Compound	Symmetry	System	Theory	Remark	Result	measured
V$_3$W$_2$	I4/mmm	-	r2SCAN meta-GGA	-	lowest optical phonon frequency at Γ (imaginary shown as negative) 86.00 cm-1	-
open-framework Si (Si24)	Cmcm	+1.12% shear strain between [010] and [001]	GFN1-xTB (tight binding)	without LO-TO splitting	maximum zone-center phonon frequency (no LO-TO splitting) 478 cm-1	unstrained Si (Fd-3m): highest zone-centre phonon 520 cm⁻¹ (Raman scattering)
Ca3IrC4	C2/m	-	r2SCAN meta-GGA	-	crystal density 4.638 g/cm3; average distance from each atom to its closest neighbor 1.853 angstrom; lattice constant a 15.42 angstrom; b-axis length 3.630 angstrom; unit-cell parameter c 4.756 angstrom; conventional-cell β 104.2 degrees	-
PbLaNaSeTe2	Cmcm	-	CAM-B3LYP	-	theoretical band gap 4.23 eV	-
MgSe$_2$Te$_3$Zn$_4$	R3m	-	r²SCAN+SOC	-	theoretical smallest direct gap 0.852 eV	-
L12 Pd$_3$Pt	Pm$\bar{3}$m	-	WC	-	density of states within about 0.4 eV of the Fermi energy 1.664 states/eV per atom	-
Ru$_5$Ti	Cmmm	-	MACE-MPA-0 (machine-learned potential)	without LO-TO splitting	maximum zone-center phonon frequency (no LO-TO splitting) 192 cm-1	-
NbCr7	I4/mmm	-	r2SCAN meta-GGA	-	lowest optical phonon frequency at Γ (imaginary shown as negative) 164.0 cm-1	-
RbCrSe2	I-4m2	-	DFT (PBEsol)	-	crystal density 4.549 g/cm3; average distance from each atom to its closest neighbor 2.660 angstrom; lattice constant a 4.025 angstrom; unit-cell parameter c 13.31 angstrom; ⟨d⟩ from the Cr site to its 4 NNs 2.373 angstrom	-
Al$_4$Pt	R$\bar{3}$m	-	HSE06 hybrid DFT	-	atomic volume 15.9 Å^3/atom	-
Al4AsSb3	P3m1	-	DFT-LDA	-	bulk elastic modulus 60 GPa	-
Ba2WMoO8	I-4	-	HSE06 hybrid DFT	-	atomic volume 16.9 Å^3/atom	-
CuHfPtSi$_2$	I$\bar{4}$m2	-	HSE06 hybrid DFT	-	atomic volume 15.0 Å^3/atom	-
SrNb2Se6	C2/m	-	DFT (PBEsol)	without LO-TO splitting	maximum zone-center phonon frequency (no LO-TO splitting) 298 cm-1	-
TaPd2	Immm	-	DFT (PBEsol)	without LO-TO splitting	maximum zone-center phonon frequency (no LO-TO splitting) 208 cm-1	-
Ba$_2$BiO$_6$Os	R$\bar{3}$	-	vdW-DF2	not the ground state	enthalpy of formation -2.22 eV/atom	-